First-principles data

Compound, Case, Method, Remark, Fermi-referenced Ir 4f7/2 XPS binding energy calibrated to a single measured peak [eV], Ir 4f7/2 binding energy shift relative to the substrate peak [eV]
Ir(111)-(2×2) with 0.25 ML of O in fcc sites, "surface Ir atom (bonded to O and 9 Ir, and to Zr of the adsorbate; 1.3 Å below the adsorbate-free surface's top heavy atom) beside intact adsorbed Zr(NMe2)4, adsorbed at an areal density of 0.98/nm²", RPBE ΔSCF on r2SCAN+rVV10 geometries, "its lab check passed, but had no case like this", 60.72, -0.09